Simulation summary

crystal	space group	system	theory	remark	result
wurtzite AlN	P63mc	interstitial O, in its lowest form at each charge	DD-r²SCAN	not checked against measurements	relaxation volume in charge state -2 with the Fermi level at the valence band maximum 10.8 Å3; relaxation volume for q = -2, EF at the CBM -3.3 Å3; strain derivative of the defect formation energy, dE_f/dε, for biaxial tension in the (001) plane, q = -2, EF at the VBM -409 meV/%; strain sensitivity of the charged-state formation energy at the VBM, q = -2, uniaxial tensile stress along [100], signed per unit tensile strain -145 meV/%
amorphous SiBCN with 8 at.% H (Si28B24N54C8H10 model)	-	reaction Si-C + NH3 → Si-NH2 + H-C of one molecule with one Si-C bond, at one 1.82 Å bond picked as typical, with the attacked Si bonded to 3 N and 1 C, and the leaving C to 2 B and 2 Si at angles of 104°, 111° and 119° to the bond, with the molecule beside it, before it reacts	r²SCAN+rVV10	the glass is a bond-switching model; other bonds change too	distance of the departing carbon atom from the attacked silicon atom 1.96 Å; Si···N separation of the attacked centre and the guest molecule's N 1.75 Å; N–H distance (N from the molecule, H the transferred atom) 1.01 Å; distance between the leaving C and the transferred H 3.25 Å
amorphous Si3N4 with 4.3 NH2 and 4.3 NH per nm²	-	tetraisopropoxohafnium adsorbed on a full inhibitor layer of acetylacetone (enol) (bound by Hacac + NH2* → C5H7O2* + NH3; 3.4 per nm²), less one molecule per cell,, 1.16 nm² cell	transition-state theory on rev-vdW-DF2//r²SCAN+rVV10	not checked against measurements; crowded by its periodic images; one patch of a glass that a learned potential made; the slab has a lower form; with estimated vibrations	Arrhenius activation energy for molecular desorption (250 °C) 1.13 eV; log10 of the rate constant for non-dissociative desorption in s⁻¹ at 150 °C 9.7; log10 of the rate constant for non-dissociative desorption in s⁻¹ at 250 °C 12.3
wurtzite ZnO containing 16.7 at.% calcium relative to total cations	-	stress-free, one quasi-random Zn40Ca8O48 cell, single domain	DFT-LDA	not checked against measurements	elastic constant C11 196 GPa; elastic constant C12 128 GPa; elastic constant C13 116 GPa; elastic constant C33 170 GPa; elastic constant C44 35 GPa
clean NiAl(110) slab	-	N atom (bonded to H and 2 C, and to Al of the surface) of intact adsorbed HNMe2, coverage 1.08 per nm²	r²SCAN+rVV10	-	bonded N–H distance 1.02 Å; bonded N–C distance 1.48 Å; distance from adsorbate N to the bonded surface Al atom 2.11 Å; vertical distance above the highest heavy atom of the adsorbate-free surface 2.4 Å
Cl at an interstitial site in amorphous In-Ga oxide (In:Ga = 1:1 at. ratio)	-	at a site where it rests at charge -1 as a chloride ion, with Cl bonded to In at 2.59 Å, In at 2.60 Å, In at 2.78 Å, Fermi level at the conduction band minimum, against ½Cl2	DD-PBE0	a learned potential made the glass; not checked against measurements; one site in one model	charged-state formation energy (q = -1) -1.03 eV
a-In–Ga–Zn–O with cation ratio In:Ga:Zn = 1:3:6	-	O atom (bonded to 4 Zn; 3.34 Å from the defect) at an O vacancy (charge 0; the missing O was bonded to 1 Ga and 3 Zn; nearest metals Ga at 1.6 Å, Zn at 1.6 Å, Zn at 1.9 Å, Zn at 2.5 Å and Zn at 3.3 Å)	HSE06 on r²SCAN geometries	such values missed their lab check; a learned potential made the glass	nuclear quadrupole coupling constant C_Q of ¹⁷O -1.02 MHz
amorphous InGaZnO4 of low density (5.24 g/cm³)	-	O atom (bonded to 3 In and 1 Ga at 1.93 to 2.33 Å), defect-free, quenched sample 5	r²SCAN with semicore states	such values missed their lab check; a learned potential made the glass	nuclear quadrupole coupling constant C_Q of ¹⁷O -2.29 MHz
SrCu2Ga	R-3m	-	PBEsol + Boltzmann transport	the same calculation in r2SCAN missed its lab check	electron-phonon resistivity at 295 K along [100] 9.59 micro-ohm cm; electrical resistivity due to phonon scattering at 295 K, current along c 63.6 micro-ohm cm; average electrical resistivity over crystal directions at 295 K, phonon scattering only 13.4 micro-ohm cm
Ti at the Σ9 (221)[1-10] symmetric tilt grain boundary in fcc Cu	-	substituting for Cu, 5.21 solute atoms per nm²	r2SCAN meta-GGA	the solute changed the boundary's structure	minimum Ti–Ti separation 2.53 Å; minimum Ti-Cu distance 2.70 Å; net Bader charge of the Ti solute atom 1.12 e; Δδn (normal expansion, relative to clean GB) 0.18 Å
Ta in place of Hf at the 180° domain wall on (100) in polar orthorhombic (Pca21) Hf0.5Zr0.5O2	-	with the tetragonal pattern reversed and the polar layers in register, cations ordered in planes that alternate along c, charge +1, defect at (0, 0, 0) of the non-polar parent's cell, one defect per 51 Å² of wall, wall moving with oxygen crossing the cation plane	r²SCAN on r²SCAN+rVV10 geometries	not checked against measurements; uncorrected for its images' field, which can attract the wall	easier-direction activation barrier for a domain-wall step across the defect 0.168 eV; migration barrier for the domain-wall step through the defect, harder direction 0.234 eV; ΔE_barrier for the DW to pass the defect, overall, easier direction 0.191 eV; Ea for domain-wall motion past the defect (overall, hard direction) 0.234 eV
thermal ALD recipe for IrSi (pulse order: IrCl3, SiH3Cl) on IrSi(011) with Si surface termination (b < a < c cell)	-	doses: 10 Pa for 2 s then 100 Pa for 10 s, with 5 s purges	a mean-field microkinetic model on r²SCAN+rVV10//rev-vdW-DF2 (worse than guessing on published processes)	this model missed its lab check; growth from the precursor alone may be false; some by-products' volatility is assumed; saturation is unsure, as dense layers rebuild the surface; self-limited growth, off the film's composition; not yet steady	net GPC (Ir, 100 °C) 0.17 atoms/nm²; net GPC (Si, 100 °C) 0.00 atoms/nm²
gas-phase reaction TaF5(OMe2) → TaF5 + Me2O	-	-	a collision-limit estimate on ωB97M-V//PBE0-D3(BJ)	not checked against measurements	log10 of the upper-bound first-order rate constant (s⁻¹) in the high-pressure limit at 200 °C 5.7; log10 of the upper-bound first-order rate constant (s⁻¹) in the high-pressure limit at 300 °C 7.8; log10 of the upper-bound first-order rate constant (s⁻¹) in the high-pressure limit at 400 °C 9.2
α-cristobalite SiO2(101) slab bearing 4.9 single silanols (≡Si-OH) per square nanometer of surface	-	gain peak (mostly the bend of OH bonded to Mo) in the infrared difference spectrum (after less before, reacting groups only, field normal to the surface, 20 cm-1 line width) of the step O-MoCl4* + H2O → O-MoCl3(OH)* + HCl (earlier: MoCl5 binds at O-H and loses Cl as HCl), 1.6 nm² cell	r²SCAN+rVV10	not checked against measurements; the product may have lower forms	IR intensity gained per cell (single-line equivalent at equal height) 30 km/mol
amorphous sp²-bonded BN	-	reaction B-N + NH3 → B-NH2 + H-N of one molecule with one B-N bond, at one 1.5 Å bond picked as typical, with the attacked B bonded to 3 N, and the leaving N to 3 B at angles of 114° and 115° to the bond, at the transition state	r²SCAN+rVV10	the glass is a bond-switching model; the highest of 2 saddles	imaginary vibrational frequency with the remaining glass atoms frozen 1074 cm-1; distance of the departing nitrogen atom from the attacked boron atom 3.19 Å; B···N separation of the attacked centre and the guest molecule's N 1.43 Å; N–H distance (N from the molecule, H the transferred atom) 1.25 Å; distance between the leaving N and the transferred H 1.38 Å
amorphous indium zinc oxide with an atomic In:Zn ratio of 1:5	-	Zn atom (bonded to 4 O; to 5 O without the defect; 2.06 Å from the defect) at an O vacancy (charge 0; the missing O was bonded to 4 Zn; nearest metals Zn at 1.7 Å, Zn at 1.9 Å, Zn at 2.1 Å, Zn at 2.8 Å and Zn at 2.9 Å)	HSE06 on r²SCAN geometries	such values missed their lab check; a learned potential made the glass; it may ionize in a larger cell	C_Q (e²qQ/h) of ⁶⁷Zn -12.8 MHz
pristine α-Al2O3(0001)	-	ordered monolayer of the carboxylic acid C12H24O2 (R-COOH → RCOO* + H*, R = undecyl, H* on a surface anion), 5.11 molecules per nm², 1 per cell	optB88-vdW on rev-vdW-DF2 geometries	not checked against measurements	monolayer formation energy per molecule from the uncoated substrate and the vapor (negative values favorable) -3.49 eV
an isolated pair of neutral Au atoms	-	lowest electronic state found, head-on collision, by centre-of-mass energy	scalar-relativistic PBE0	not checked against measurements	classical turning point at 1000 eV 0.792 Å; classical turning point at 3000 eV 0.596 Å
Si dangling bond (backed by two Si and one O) with B in place of the Si near the interface of Al2O3 on Si(001)	-	0.6 Å into the Si from interface 2, the lower (001) face of Si against Al2O3	r2SCAN meta-GGA	one site in one model; one charge is only metastable; the same calculation in HSE06 missed its lab check	trap energy ET − EV for the 0/-1 transition, referenced to the Si valence band 1.15 eV
gas-phase dissociative electron attachment e⁻ + BEt2Cl → BEt2 + Cl⁻	-	-	B2GP-PLYP-D3(BJ)//ωB97X-D3(BJ)	not checked against measurements	thermodynamic threshold (T = 0 K) 1.79 eV
tBuOH adsorbed on bare NiSi(010), in the setting Pnma, whose b is the shortest axis	-	coverage 0.89 per nm², intact	rev-vdW-DF2	not checked against measurements; the thin slab distorts; the surface is metastable, as it has a lower form	adsorption energy, defined as E(adsorbate/surface) − E(surface) − E(free adsorbate) -1.10 eV
gaseous MnCl(CO)	-	name: carbonylchloromanganese	binary-encounter-Bethe (BEB) theory on Hartree-Fock orbitals with an ωB97M-V threshold	not checked against measurements; Hartree-Fock's electronic state may differ from DFT's	k_ion (Maxwellian electrons, kBT = 2 eV) 3.1e-16 m³/s; k_ion (Maxwellian electrons, kBT = 3 eV) 2e-15 m³/s; k_ion (Maxwellian electrons, kBT = 5 eV) 1.2e-14 m³/s; k_ion (Maxwellian electrons, kBT = 10 eV) 6e-14 m³/s
gas-phase reaction [GaCl2(OiPr)]2 → 2 GaCl2(OiPr)	-	-	a collision-limit estimate on ωB97M(2)//PBE0-D3(BJ)	not checked against measurements	log10 of the upper-bound first-order rate constant (s⁻¹) in the high-pressure limit at 200 °C -5.1; log10 of the upper-bound first-order rate constant (s⁻¹) in the high-pressure limit at 300 °C -0.5; log10 of the upper-bound first-order rate constant (s⁻¹) in the high-pressure limit at 400 °C 2.7
diamond-cubic Ge	Fd-3m	substitutional Zn, charge -2, no free-carrier scattering, 1e20 defects/cm³	PBEsol (partly with r²SCAN force constants) + T-matrix and Boltzmann transport	the same calculation in r2SCAN missed its lab check on dopants that give free carriers; the host's gap nearly or wholly closes in this functional; sensitive to a small gap between the defect's levels	average rate of phonon scattering by defects at 0.5 THz from bond-stiffness changes alone 0.039 ns⁻¹; average rate of phonon scattering by defects at 1 THz from bond-stiffness changes alone 0.76 ns⁻¹; average rate of phonon scattering by defects at 1.5 THz from bond-stiffness changes alone 10 ns⁻¹; average rate of phonon scattering by defects at 2 THz from bond-stiffness changes alone 67 ns⁻¹; average rate of phonon scattering by defects at 3 THz from bond-stiffness changes alone 40 ns⁻¹; average rate of phonon scattering by defects at 4 THz from bond-stiffness changes alone 2.8 ns⁻¹
the aqueous cleavage of the Si-O bond of Si(OH)2-O in the ring Si(OH)2O(SiH2O)3 (a cluster model of SiO2) by HF with H3O⁺	-	3 further explicit waters, etchant at 1 mol/L, its parts already together, associative path	ωB97M-V/SMD//B3LYP-D4	this method missed its lab check	electronic energy of the reactant complex relative to the isolated reactants -41.4 kJ/mol; ΔEel(separated reactants → TS1, Si–F formation + 3 H transfers) -17.4 kJ/mol; electronic energy ΔE of the addition intermediate referenced to the free reactants -60.1 kJ/mol; relative electronic energy of TS2 (Si–O scission with 2 H transfers, separated reactants = 0) -15.0 kJ/mol; electronic energy ΔE of the product complex referenced to the free reactants -61.0 kJ/mol
amorphous In-Zn oxide (In:Zn = 5:1)	-	O atom (bonded to 4 In; 3.07 Å from the defect) at interstitial H (charge -1; as H on metal; nearest metals In at 1.9 Å, In at 2.0 Å, In at 2.2 Å, In at 3.2 Å and Zn at 3.3 Å)	HSE06 on r²SCAN geometries	such values missed their lab check; a learned potential made the glass; usually not the lowest form at this charge	nuclear quadrupole coupling constant C_Q of ¹⁷O 3.47 MHz
TiSi2	Fddd	C54 structure, axes b < a < c, in uniaxial strain normal to (001), lateral lattice held	DFT (PBEsol)	not checked against measurements; in r2SCAN an instability sets in before the peak	ideal strength under uniaxial strain (first maximum of the true stress) 32.2 GPa; nominal tensile strain at the stress maximum 24 %
fcc Al bicrystal boundary of Σ3 asymmetric tilt type, (77-5)∥(-1 -1 11), tilt axis [1-10]	-	-	LAK + Landauer transport	the same calculation in r2SCAN missed its lab check	resistance–area product (RA) 0.239 fΩ m²; average electron reflection coefficient, incident from the (77-5) grain 23.3 %; average electron reflection coefficient, incident from the (-1 -1 11) grain 26.8 %; Landauer conductance per unit area 1.048 ×10¹⁵ S/m²
Li-for-Ta substitution in amorphous Ta2N	-	mean over sites	RPBE on r²SCAN geometries	not checked against measurements; a learned potential made the glass; sites were chosen for an easy hop of the host's atom	defect-pair binding energy with a neighbouring V_Ta (positive: attractive, negative: repulsive) 0.30 eV
SiO2/Si(111)	-	O atom (bonded to 2 Si at 1.62 to 1.63 Å with an angle of 120°; 2.7 Å from the defect's centre; 5.8 Å into the amorphous SiO2 from the interface) at an O vacancy (charge 0; 5.1 Å into the amorphous SiO2 from the interface) in a stack	r²SCAN ΔSCF on HSE06 geometries	atoms' shifts narrowly missed their lab check; one small model of the interface	EB(O 1s, with defect) − EB(O 1s, same atom without defect) 0.15 eV
ordered Ge0.25Si0.75	P-4m2	Sc replacing Ge, an ordered alloy	HSE06 hybrid DFT	-	shortest Sc–Si separation, defect charge +1 2.54 Å; Δr(Sc) from the lattice site, q = +1 1.65 Å; shortest Sc–Si separation, defect charge 0 2.60 Å; Δr(Sc) from the lattice site, q = 0 0.34 Å; shortest Sc–Si separation, defect charge -1 2.58 Å; Δr(Sc) from the lattice site, q = -1 0.07 Å
ZrO2	Pca21	interstitial F	r2SCAN meta-GGA	the guest may have taken a host atom's site	Bader charge of the F atom in charge state +1 -0.80 e